Within vdW-DF2, ZrHfLaKO₆ [Cm, #8] (remark: doubtful: the cell and its end members may not have kept one structure) is found to have an energy of mixing from KLaZr2O6 and KLaHf2O6 in the C2/m structure of 0.094 meV/atom.